Calculated properties

Calculations on the Mo solute atom at the (111) surface of Ir (iridium) (Fm-3m) (Mo adatom attached to the close-packed B-type step (triangular microfacet) of unreconstructed vicinal (332), terrace width 12.5 Å, one Mo per 8.1 Å of step) with RPBE on rescaled PBEsol geometries yield a magnetic moment of Mo of 0.0 μB.